DFT results

(1 1 0) triclinic zinc orthoborate surface (P-1), terminated by ZnO over Zn<sub>2</sub>O<sub>3</sub>, from the bulk band edges
functional: r²SCAN
ionization energy: 7.10 eV

(1 0 -1) monoclinic Ni(VO)<sub>2</sub>(PO<sub>4</sub>)<sub>2</sub> surface (P2<sub>1</sub>/c), terminated by V over 2 O, from the bulk band edges
functional: r2SCAN+U
ionization energy: 5.97 eV

(10-12) trigonal CdZnSe<sub>2</sub> surface (P3m1), terminated by a half layer of Se over Zn, from the bulk band edges
functional: HSE
ionization energy: 6.76 eV

(1 1 0) monoclinic Cu<sub>2</sub>InGaTe<sub>2</sub>Se<sub>2</sub> surface (C2), terminated by Te over Ga, from the bulk band edges
functional: r2SCAN+rVV10
ionization energy: 4.91 eV

ZrP2S6 (P42/m), (101) surface, ending in 2 S over S, from the bulk band edges
functional: r²SCAN
ionization energy: 6.42 eV

(0 0 1) monazite-type yttrium phosphate surface, terminated by a half layer of O over Y, from the bulk band edges
functional: HSE
ionization energy: 8.76 eV

CdZnTe2 (P3m1), (10-10) surface, ending in CdTe over ZnTe, from the bulk band edges
functional: HSE
ionization energy: 5.52 eV

(10-10) trigonal MgZnMnF<sub>6</sub> surface (P-31c), terminated by ZnF<sub>2</sub> (out of MgZnF<sub>4</sub>) over MgF<sub>2</sub> (out of MgZnF<sub>4</sub>) and Mn<sub>2</sub>F<sub>4</sub>, from the bulk band edges
functional: r2SCAN+U
ionization energy: 6.43 eV

(1 0 0) cubic Zn<sub>4</sub>Se<sub>3</sub>S surface (P-43m), terminated by a half layer of Zn over 2 Se, from the bulk band edges
functional: r²SCAN
ionization energy: 5.63 eV

(1 0 0) tetragonal Ge<sub>3</sub>O<sub>4</sub> surface (P4<sub>2</sub>/mbc), terminated by Ge (out of GeO<sub>2</sub>) over 2 O (out of GeO<sub>2</sub>) and Ge, from the bulk band edges
functional: r²SCAN
ionization energy: 4.95 eV

C8H8NO9Pr (P-1), (1-10) surface, ending in half a plane of H over C, H, HO, 2 H, CO, C and CHO3, from the bulk band edges
functional: HSE
remark: 4f levels left out
ionization energy: 6.08 eV

(1 0 1) tetragonal CdIn<sub>2</sub>GeAs<sub>4</sub> surface (I-42m), terminated by a half layer of Cd over As, from the bulk band edges
functional: r2SCAN+rVV10
ionization energy: 4.85 eV

HfZrO4 (P21), (10-1) surface, ending in 2 O over O, from the bulk band edges
functional: r²SCAN
ionization energy: 6.24 eV

(1 0 1) orthorhombic CaZnO<sub>2</sub> surface (Pnma), terminated by Zn over O, from the bulk band edges
functional: r²SCAN
ionization energy: 4.58 eV

(1 1 0) monoclinic Ca<sub>2</sub>Zr<sub>3</sub>O<sub>8</sub> surface (C2/m), terminated by O over O and Ca, from the bulk band edges
functional: r²SCAN
ionization energy: 6.58 eV

(0 1 0) orthorhombic CaAgF<sub>3</sub> surface (Pnma), terminated by AgF over F, from the bulk band edges
functional: r²SCAN
ionization energy: 6.48 eV